[PET-OMAD-S (machine-learned potential)] cubic TaAlW2 (Fm-3m): lowest optical phonon at the zone centre (negative if imaginary) = 63.39 cm⁻¹
[HSE06] cubic CaMgAgY (F-43m): lowest optical phonon at the zone centre (negative if imaginary) = 69.76 cm⁻¹